1. ordered In₀.₅Al₀.₅P in P-4m2, Cu at the Al position: DFT-r2SCAN minimum Cu–P interatomic distance in charge state -2 2.31 Å, Cu dopant offset from the lattice site at q = -2 0.01 Å